compound	case	functional	remark	on-site force constant of Mg (softest direction) [eV/Å²]	on-site force constant of Mg (intermediate direction) [eV/Å²]	on-site force constant of Mg (stiffest direction) [eV/Å²]
diamond (C)	substitutional Mg atom, neutral charge state, spin magnetic moment 2 μB	DFT-HSE06	rough, as its spin state depends on the k-points; rough, as a distortion around the defect is nearly unstable	23.1	23.1	31.8
zinc-blende SiC	Mg-for-C substitution, charge state 0, optimized geometry with off-center Mg, similar to an interstitial-vacancy complex	DFT-PBEsol	from a small supercell, whose images affect the defect strongly	13.2	20.7	20.7